Calculated properties

MgLa2HfO6 (space group R3) | DFT-PBEsol | hole mass (harmonic mean over directions) 1.080 m_e | median energy of the optical transitions 8.185 eV
Ga2S3 (gallium sesquisulfide) (space group I4_1md), +2% uniaxial strain along [001] | mBJ | hole mass (harmonic mean over directions) 0.909 m_e
CdPb3Zn4Se8 (space group P3m1), on the lattice of CdHg3Zn4Se8 | DFT-PBEsol | hole mass (harmonic mean over directions) 1.236 m_e
PbFBr (space group C2/m) | r²SCAN+rVV10 | hole mass (harmonic mean over directions) 1.064 m_e